Calculated properties

We ran Stillinger-Weber (force field) on cubic ordered ZnS$_{0.25}$Se$_{0.75}$ (P$\bar{4}$3m, no. 215) and found that its volume is 22.1 Å³ per atom.
We ran HSE06 on WRh2 (Cmcm) and found that its density of states within about 0.2 eV of the Fermi level is 0.487 states/eV per atom.